[HSE06 hybrid DFT] Hf-Zn compound HfZn5 (Cmmm): calculated E_gap = 0.00 eV